Calculated properties

HSE gives CaMgNi₃O₈ (Cm, no. 8) a density of 4.564 g/cm³, a mean nearest-neighbour distance of 1.880 Å, an a of 10.39 Å, a b of 5.666 Å, a c of 4.809 Å and an angle β between the conventional lattice vectors a and c of 108.6 deg.
r²SCAN gives ordered Sn₀.₅Si₀.₅ (Cm, no. 8) a density of 4.527 g/cm³, a mean nearest-neighbour distance of 2.504 Å, an a of 22.04 Å, a b of 4.200 Å, a c of 6.036 Å and an angle β between the conventional lattice vectors a and c of 105.5 deg.
HSE predicts that Ga4SbP3 (P63mc) has a density of 4.608 g/cm³, a mean nearest-neighbour distance of 2.404 Å, an a of 7.929 Å, a c of 6.532 Å, a mean interatomic distance between phosphorus and its 4 nearest neighbouring atoms of 2.386 Å and a mean interatomic distance between antimony and its 4 nearest neighbouring atoms of 2.594 Å.
r²SCAN predicts that HfTiZr₄Ga₄ (P4/m, no. 83) has a density of 7.457 g/cm³, a mean nearest-neighbour distance of 2.679 Å, an a of 7.156 Å, a c of 3.784 Å, a mean interatomic distance between hafnium and its 4 nearest neighbouring atoms of 2.833 Å and a mean interatomic distance between titanium and its 4 nearest neighbouring atoms of 2.830 Å.
HSE predicts that In₄AlBP₄As₂ (P1, no. 1) has a density of 4.724 g/cm³, a mean nearest-neighbour distance of 2.286 Å, an a of 6.920 Å, a b of 6.925 Å, a c of 6.925 Å and a mean interatomic distance between boron and its 4 nearest neighbouring atoms of 2.079 Å.
HSE gives K₄InBrCl₄ (Cm, no. 8) a density of 2.456 g/cm³, a mean nearest-neighbour distance of 3.166 Å, an a of 14.39 Å, a b of 6.438 Å, a c of 10.17 Å and an angle β between the conventional lattice vectors a and c of 135.0 deg.
r²SCAN predicts that Hf₂Zr₃Al (Amm2, no. 38) has a density of 8.399 g/cm³, a mean nearest-neighbour distance of 3.051 Å, an a of 5.019 Å, a b of 9.432 Å, a c of 5.493 Å and a mean interatomic distance between hafnium and its 12 nearest neighbouring atoms of 3.127 Å.
GGA-PBEsol predicts that Tb3Y2Ru2O12 (C2/m) has a density of 7.253 g/cm³, a mean nearest-neighbour distance of 2.102 Å, an a of 12.32 Å, a b of 5.579 Å, a c of 7.317 Å and an angle β between the conventional lattice vectors a and c of 107.3 deg.
r²SCAN predicts that YScC₃N₆ (Cm, no. 8) has a density of 3.229 g/cm³, a mean nearest-neighbour distance of 1.412 Å, an a of 13.93 Å, a b of 3.661 Å, a c of 5.146 Å and an angle β between the conventional lattice vectors a and c of 95.62 deg.
GGA-PBEsol gives Zr₈Cr₂FePt (C222, no. 21) a density of 7.942 g/cm³, a mean nearest-neighbour distance of 2.698 Å, an a of 5.577 Å, a b of 9.056 Å, a c of 8.982 Å and a mean interatomic distance between iron and its 10 nearest neighbouring atoms of 2.710 Å.
r²SCAN predicts that Ca₆SeS₅ (C2/m, no. 12) has a density of 2.801 g/cm³, a mean nearest-neighbour distance of 2.844 Å, an a of 7.037 Å, a b of 12.19 Å, a c of 7.035 Å and an angle β between the conventional lattice vectors a and c of 109.5 deg.
r²SCAN gives Hf3ZrPt4Pd8 (I4/mmm) a density of 14.73 g/cm³, a mean nearest-neighbour distance of 2.802 Å, an a of 7.939 Å, a c of 8.077 Å, a mean interatomic distance between hafnium and its 12 nearest neighbouring atoms of 2.821 Å and a mean interatomic distance between zirconium and its 12 nearest neighbouring atoms of 2.829 Å.